Simulation summary

Q: What does RPBE ΔSCF on r2SCAN+rVV10 geometries give for a surface Ni atom (bonded to 6 Al and 4 Ni, and to Hf of the adsorbate; 0.1 Å below the adsorbate-free surface's top heavy atom) beside intact adsorbed Hf(NMe2)4 on bare NiAl(110) (coverage 1.08 per nm²) (remark: its lab check passed, but had no case like this)?
A: The core-level Ni 2p3/2 binding energy (from the Fermi level, calibrated to one measured line) is 853.00 eV and the core-level Ni 2p3/2 binding-energy shift (relative to the substrate's own line) is 0.13 eV.

Q: What does PBEsol ΔSCF on r2SCAN+rVV10 geometries give for a surface Ni atom (bonded to H and 5 Si, and to Si of the adsorbate; 0.2 Å above the adsorbate-free surface's top heavy atom) beside intact adsorbed SiH2(NMe2)2 on clean (010)-oriented NiSi surface (Pnma convention, b shorter than a and c) (0.89 nm⁻² coverage) (remark: its lab check passed, but had no case like this; the thin slab distorts; the surface is metastable, as it has a lower form; its calibration, in a metal, may not carry over)?
A: The core-level Ni 2p3/2 binding energy (from the Fermi level, calibrated to one measured line) is 853.21 eV.